Task: estimate the r2SCAN molecular dynamics result for a recoiling Si atom in Si<sub>3</sub>N<sub>4</sub> (trisilicon tetranitride) (one simulation in a β-Si<sub>3</sub>N<sub>4</sub>-type supercell of 182 atoms at 0 K, atom bound to 4 N atoms given 35.7 eV of kinetic energy in the [0.23 0.03 -0.26 1] direction, 60° off the direction of a bonded atom, along a line passing 1.2 Å from the N atom 3.4 Å further on).
Answer: final number of nitrogen vacancies (V_N) 0.00, final number of silicon vacancies (V_Si) 1, total number of atoms left in interstitial, off-lattice or antisite positions 2, number of same-species replacements 0.00 and distance between the initial and final positions of the primary knock-on atom (PKA) 3.6 Å

Task: estimate the r2SCAN molecular dynamics result for a recoiling O atom in Si2N2O (sinoite structure, axes c < b < a, bonded to 2 Si, 200-atom cell at 0 K, kicked about 3° off the line of one of its bonds, away from that neighbour, 29° from pointing at a bonded neighbour, 99° from the c axis, on a line that passes 0.5 Å from the N atom 2.7 Å ahead, one trajectory after a recoil of 20.6 eV).
Answer: final number of nitrogen vacancies (V_N) 0.00, final number of oxygen vacancies (V_O) 1, final number of silicon vacancies (V_Si) 0.00, total number of atoms left in interstitial, off-lattice or antisite positions 2, number of same-species replacements 0.00 and distance between the initial and final positions of the primary knock-on atom (PKA) 2.9 Å